{"formula": "the reaction BH2OC(CH3)(CHC(CH3)(O))* → acac* + BH2* on Ni(111)", "case": "acac: acetylacetonate", "xc": "rev-vdW-DF2", "remark": "this method missed its lab check", "Ea from the adsorbed reactant [eV]": 0.83, "Ea,app (from the gas-phase reactant) [eV]": -0.62}
{"formula": "reaction Ti(cyclo[CCHCHCHCH])Cl3* → TiCl3* + cyclo[CCHCHCHCH]* on Si-terminated C54-TiSi2(111)", "xc": "r²SCAN+rVV10//rev-vdW-DF2", "remark": "the same calculation in rev-vdW-DF2 missed its lab check", "Ea from the adsorbed reactant [eV]": 1.28}
{"formula": "NH3* → NH2* + H* on Rh(111) already carrying 4.0 × 10¹⁴ Cl adatoms/cm²", "case": "1.01 nm² cell", "xc": "r²SCAN+rVV10//rev-vdW-DF2", "remark": "the same calculation in rev-vdW-DF2 missed its lab check on clean surfaces' barriers; the slab's lower magnetic state isn't used", "Ea from the adsorbed reactant [eV]": 1.56, "reverse barrier height, Eb,rev, from products at infinite separation on the surface [eV]": 1.11, "Ea,app (from the gas-phase reactant) [eV]": 0.20, "TS energy shift, covered minus clean surface, gas-referenced [eV]": 0.08}
{"formula": "elementary step CF3C(O)CC(CF3)O* + * → CC(CF3)O* + CF3CO* on Ir(111)", "xc": "RPBE//rev-vdW-DF2", "Ea from the adsorbed reactant [eV]": 0.77}
{"formula": "loss of one H atom from adsorbed (CH3)3CN to the surface, forming CH3C(CH2)(CH3)N* and H*, on Si-terminated Mo3Si(110)", "xc": "rev-vdW-DF2", "remark": "this method missed its lab check", "Ea from the adsorbed reactant [eV]": 1.34}
{"formula": "elementary step MoO(OH)Br2* → MoOBr2* + OH* over the Si termination of hexagonal MoSi2(10-11)", "xc": "rev-vdW-DF2", "remark": "this method missed its lab check", "Ea from the adsorbed reactant [eV]": 0.32}
{"formula": "reaction Me-amd* → CH3NC(CH2)NCH3* + H* on Si-terminated CoSi2(111)", "case": "Me-amd: N,N'-dimethylacetamidinate", "xc": "RPBE//rev-vdW-DF2", "Ea from the adsorbed reactant [eV]": 1.18}
{"formula": "surface reaction ZnCl(ads) → Zn(ads) + Cl(ads) on Cu(111)", "xc": "optB88-vdW//rev-vdW-DF2", "remark": "the same calculation in rev-vdW-DF2 missed its lab check", "Ea from the adsorbed reactant [eV]": 0.24}
{"formula": "surface reaction Al(N(CH3)2)3F(ads) → Al(N(CH3)2)2F(ads) + N(CH3)2(ads) on aluminum-terminated Al3Ta(110)", "xc": "rev-vdW-DF2", "remark": "this method missed its lab check; the barrier may be too low, as DFT didn't follow the whole path", "Ea from the adsorbed reactant [eV]": 0.28}
{"formula": "reaction Mo(acac)* → Mo* + acac* on Mo(110)", "case": "acac: acetylacetonate", "xc": "rev-vdW-DF2", "remark": "this method missed its lab check; the barrier may be far too high, as the path may not begin at the reactant's lowest pose", "Ea from the adsorbed reactant [eV]": 0.56}
{"formula": "CH3C(CH3)CH3* → CH3C(CH2)CH3* + H* on Ru(10-15)", "xc": "r²SCAN+rVV10//rev-vdW-DF2", "remark": "the same calculation in rev-vdW-DF2 missed its lab check", "Ea from the adsorbed reactant [eV]": 0.09}
{"formula": "Al(Me-amd)(C2H5)* → Al(C2H5)* + Me-amd* on Al/Ni-terminated NiAl(110)", "case": "Me-amd: N,N'-dimethylacetamidinate", "xc": "r²SCAN+rVV10//rev-vdW-DF2", "remark": "the same calculation in rev-vdW-DF2 missed its lab check; DFT didn't follow the whole path", "Ea from the adsorbed reactant [eV]": 0.51}
{"formula": "elementary step *Al(N(CH3)2)2Br → *Al(N(CH3)2)Br + *N(CH3)2 over the Al–Sc-terminated Al3Sc (111) facet", "xc": "optB88-vdW//rev-vdW-DF2", "remark": "the same calculation in rev-vdW-DF2 missed its lab check", "Ea from the adsorbed reactant [eV]": 0.69, "Ea,app (from the gas-phase reactant) [eV]": -1.56}
{"formula": "reaction Ir(PF3)4* → Ir(PF3)3* + PF3* on Si-terminated IrSi(011) (axes b < a < c)", "xc": "optB88-vdW//rev-vdW-DF2", "remark": "the same calculation in rev-vdW-DF2 missed its lab check", "Ea from the adsorbed reactant [eV]": 0.25}
{"formula": "decomposition of chemisorbed or physisorbed CH2CHCH to surface-bound CHCHCH and H on Hf/N-terminated HfN(100)", "xc": "RPBE//rev-vdW-DF2", "remark": "the program warned about an electronic state", "Ea from the adsorbed reactant [eV]": 1.08}
{"formula": "the reaction Al(C2H5)3Cl* → Al(C2H5)2Cl* + C2H5* on Al/Rh-terminated RhAl(110)", "xc": "optB88-vdW//rev-vdW-DF2", "remark": "the same calculation in rev-vdW-DF2 missed its lab check", "Ea from the adsorbed reactant [eV]": 0.17}
{"formula": "decomposition NH3* → NH2* + H* over MnP-structured RhSi (011), Si termination, axes b < a < c", "xc": "optB88-vdW//rev-vdW-DF2", "remark": "the same calculation in rev-vdW-DF2 missed its lab check", "Ea from the adsorbed reactant [eV]": 0.85, "Ea,app (from the gas-phase reactant) [eV]": -0.28}
{"formula": "surface decomposition of SiCl3CH3* to SiCl2CH3* + Cl* on the Si termination of tetragonal-phase WSi2(112)", "xc": "optB88-vdW//rev-vdW-DF2", "remark": "the same calculation in rev-vdW-DF2 missed its lab check", "Ea from the adsorbed reactant [eV]": 0.66, "Ea,app (from the gas-phase reactant) [eV]": 0.11}
{"formula": "the reaction Al(iPr-amd)(C2H5)2* → Al(C2H5)2* + iPr-amd* on Al/Co-terminated CoAl(110)", "case": "iPr-amd: N,N'-diisopropylacetamidinate", "xc": "RPBE//rev-vdW-DF2", "remark": "the reactant is unbound in this method, so this means little; the top lies below the separated reactants or products", "Ea from the adsorbed reactant [eV]": -0.04}
{"formula": "decomposition of chemisorbed or physisorbed TiHCl to surface-bound TiH and Cl on N/Ti-terminated TiN(100)", "xc": "rev-vdW-DF2", "remark": "this method missed its lab check", "Ea from the adsorbed reactant [eV]": 1.57}
{"formula": "CH3OH dissociation into CH3 and OH on the Al-terminated (110) surface of γ-TiAl", "xc": "rev-vdW-DF2", "remark": "this method missed its lab check; the program warned about an electronic state", "Ea from the adsorbed reactant [eV]": 1.07, "Ea,app (from the gas-phase reactant) [eV]": 0.35}
{"formula": "reaction C2* → 2 C* on Si-terminated TiSi(210) (axes b < c < a)", "xc": "r²SCAN+rVV10//rev-vdW-DF2", "remark": "the same calculation in rev-vdW-DF2 missed its lab check; the surface itself rearranges; only an estimate, as no saddle converged", "Ea from the adsorbed reactant [eV]": 1.76}
{"formula": "the reaction AlH2(acac)* → AlH(acac)* + H* on Al/Ir-terminated IrAl(110)", "case": "acac: acetylacetonate", "xc": "r²SCAN+rVV10//rev-vdW-DF2", "remark": "the same calculation in rev-vdW-DF2 missed its lab check; a bond is so stretched that an adsorbate may be little more than its pieces", "Ea from the adsorbed reactant [eV]": 0.18}
{"formula": "reaction Ru(Me-amd)2* → Ru(Me-amd)* + Me-amd* on Al-terminated RuAl(100)", "case": "Me-amd: N,N'-dimethylacetamidinate", "xc": "RPBE//rev-vdW-DF2", "remark": "the saddle has no imaginary mode on a rigid slab; the saddle is mainly another motion than the bond's breaking", "Ea from the adsorbed reactant [eV]": 0.92}
{"formula": "the reaction cyclo[CH(SiH)CHCHCHCH]* → (Cp)* + SiH* on Si-terminated TaSi2(10-12)", "xc": "optB88-vdW//rev-vdW-DF2", "remark": "the same calculation in rev-vdW-DF2 missed its lab check", "Ea from the adsorbed reactant [eV]": 0.62}
{"formula": "splitting of CH2NCH2* into CH2N* and CH2* on the NiSi2(111) surface with silicon as the outermost layer", "xc": "r²SCAN+rVV10//rev-vdW-DF2", "remark": "the same calculation in rev-vdW-DF2 missed its lab check", "Ea from the adsorbed reactant [eV]": 1.61}
{"formula": "scission of surface-bound SiH3CH3 into surface-bound CH3 and SiH3 on the Ni/Si termination of NiSi(111)", "xc": "RPBE//rev-vdW-DF2", "remark": "the reactant is unbound in this method, so this means little", "Ea from the adsorbed reactant [eV]": 1.51}
{"formula": "decomposition of adsorbed CH3OH to adsorbed CH3 and adsorbed OH on Al-terminated θ-CuAl2(001)", "xc": "RPBE//rev-vdW-DF2", "Ea from the adsorbed reactant [eV]": 1.03, "Ea,app (from the gas-phase reactant) [eV]": 0.69}
{"formula": "the reaction Mo((CH3)3CN)2(N(CH3)2)(NH)* → Mo((CH3)3CN)2(N(CH3)2)N* + H* on Mo/N-terminated β-Mo2N(001)", "xc": "optB88-vdW//rev-vdW-DF2", "remark": "the same calculation in rev-vdW-DF2 missed its lab check; the program warned about an electronic state", "Ea from the adsorbed reactant [eV]": 1.27}
{"formula": "the reaction Pt(acac)2* → Pt(acac)* + acac* on Pt(111)", "case": "acac: acetylacetonate", "xc": "rev-vdW-DF2", "remark": "this method missed its lab check; DFT didn't follow the whole path; the saddle is mainly another motion than the bond's breaking", "Ea from the adsorbed reactant [eV]": 1.03, "Ea,app (from the gas-phase reactant) [eV]": -1.44}
{"formula": "surface reaction TiCl(ads) → Ti(ads) + Cl(ads) on Al-terminated Al3Ti(110)", "xc": "optB88-vdW//rev-vdW-DF2", "remark": "the same calculation in rev-vdW-DF2 missed its lab check", "Ea from the adsorbed reactant [eV]": 0.97}